DFT results

compound & space group & case & theory & remark & result \\
\hline
diamond cubic Si & Fd-3m & B on Si's site next to interstitial Ni, charge -1, C3v symmetry, local vibrational mode: the only one found about its light atoms & PBEsol at r2SCAN's lattice & further local modes may be missing & harmonic wavenumber (64-site cell, one k-point) 723 cm-1 \\
low quartz (silicon(IV) oxide) & - & substitutional boron on the silicon site neighboring substitutional fluorine on the oxygen site, charge 0, C1 symmetry, local vibrational mode: the highest of 5, mainly a stretch of O-B & PBEsol at r2SCAN's lattice & its lab check passed, but had no case like this & harmonic wavenumber 1340 cm-1 \\
baddeleyite (zirconium oxide) & - & substitutional carbon on the oxygen site neighboring hydrogen at an interstitial site, charge +3, at a 3-fold site of O, C1 symmetry, local vibrational mode: the 2nd highest of 5, a bend or wag of H across its bond to C & HSE06 at r2SCAN's lattice & - & harmonic wavenumber 1446 cm-1 \\
monoclinic hafnium dioxide & P2$_1$/c, monoclinic & substitutional magnesium on the hafnium site, charge 0, C1 symmetry, local vibrational mode: the only one, mainly a stretch of O-O & RPBE at r2SCAN's lattice & its lab check passed, but had no case like this; may lie within the host's longitudinal optical band & harmonic wavenumber 826 cm-1 \\
alpha-Al2O3 & R-3c & interstitial H next to interstitial O, charge -1, C1 symmetry, local vibrational mode: the 3rd highest of 5, shared by the defect's O and H & PBEsol at r2SCAN's lattice & - & harmonic wavenumber (80-site cell, one k-point) 1054 cm-1 \\
NH$_2$/NH-terminated β-Si$_3$N$_4$(0001) (6.0 NH$_2$ nm⁻², 6.0 NH nm⁻²) & - & band of the antisymmetric N-H stretch of weakly hydrogen-bonded NH2 bonded to Si (2 modes per cell) at the reacting site before the step N-H* + SiMe3Cl → N-SiMe2Cl* + CH4, 1.5 nm² surface cell & HSE06-D3(BJ) & such values missed their lab check in r2SCAN+rVV10 & harmonic wavenumber (intensity-weighted mean) 3653 cm-1 \\
β-Ga2O3 & C2/m & Li on Ga's site next to interstitial H, charge -1, at a 4-fold site of Ga, Cs symmetry, local vibrational mode: the highest of 2, mainly a stretch of O-H & DFT (r2SCAN) & - & harmonic wavenumber 3666 cm-1; harmonic wavenumber (D in place of the defect's H) 2668 cm-1; harmonic wavenumber (¹⁸O in place of ¹⁶O at an O 0.97 Å from the defect's H) 3655 cm-1 \\
c-indium sesquioxide & - & substitutional nitrogen on the oxygen site neighboring substitutional zinc on the indium site, charge +1, C1 symmetry, local vibrational mode: the only one, mainly a stretch of O-N & PBEsol at r2SCAN's lattice & its lab check passed, but had no case like this & harmonic wavenumber 1003 cm-1 \\
4H-carborundum & P6$_3$mc, hexagonal & oxygen at an interstitial site neighboring oxygen at an interstitial site, 4H polytype, charge 0, Cs symmetry, local vibrational mode: the 2nd highest of 4 & DFT (r2SCAN) & - & harmonic wavenumber 1086 cm-1; harmonic wavenumber (¹⁸O in place of ¹⁶O at both of the defect's O) 1058 cm-1; harmonic wavenumber (¹³C in place of ¹²C at a C 1.39 Å from the defect's O) 1069 cm-1 \\
otherwise H-covered Ge(110) & - & band of the umbrella of SiH3 bonded to Ge (one mode per cell) at the reacting site before the step SiH3* → SiH* + H2(g) (at two bonded surface atoms (Ge-SiH3 and Ge-H)), 1.4 nm² cell & rev-vdW-DF2 & - & harmonic wavenumber 827 cm-1 \\
clean Co(0001) & - & band of the twist of CH2 bonded to C and S (mixed with the rock of CH3 bonded to C; the lower in wavenumber of 2 such; one mode per cell) at the reacting site after the step EtSH → SEt* + H* (EtSH dissociates at a bond to H), 0.8 nm² surface cell & DFT-PBEsol & such values missed their lab check in r2SCAN+rVV10; the product may have lower forms & harmonic wavenumber 955 cm-1 \\
gaseous SbFBr⁻ & - & singlet, anion of: bromofluoroantimony & ωB97X-D3(BJ) & a ground state's spin is unsure & harmonic wavenumber (mode 1 of 3 in ascending order) 128 cm-1; harmonic wavenumber (mode 2 of 3 in ascending order) 222 cm-1; harmonic wavenumber (mode 3 of 3 in ascending order) 518 cm-1 \\
alpha-gallium mononitride & - & hydrogen at an interstitial site, charge -1, C3v symmetry, local vibrational mode: the 2nd highest of 2 & RPBE at r2SCAN's lattice & - & harmonic wavenumber 1213 cm-1 \\
gaseous NBr2⁺ & - & singlet, cation of: nitrogen dibromide & ωB97X-D3(BJ) & - & harmonic wavenumber (mode 1 of 3 in ascending order) 203 cm-1; harmonic wavenumber (mode 2 of 3 in ascending order) 658 cm-1; harmonic wavenumber (mode 3 of 3 in ascending order) 855 cm-1 \\
bare Ru(0001) & - & band of the O-H stretch of OH bonded to three Ru (one mode per cell) at the reacting site after the step H2O → OH* + H* (H2O dissociates at a bond to H), 1.0 nm² cell & rev-vdW-DF2 & such values missed their lab check in r2SCAN+rVV10; the product may have lower forms & harmonic wavenumber 3612 cm-1 \\
gaseous Mo(O)H & - & name: hydridooxomolybdenum & ωB97X-D3(BJ) & - & harmonic wavenumber (mode 1 of 3 in ascending order) 570 cm-1; harmonic wavenumber (mode 2 of 3 in ascending order) 1052 cm-1; harmonic wavenumber (mode 3 of 3 in ascending order) 1822 cm-1 \\
rhombohedral perovskite lanthanum aluminum oxide & - & hydrogen at an interstitial site, charge +1, C1 symmetry, local vibrational mode: the 3rd highest of 3, a bend or wag of H across its bond to O & HSE06 at r2SCAN's lattice & - & harmonic wavenumber 1000 cm-1 \\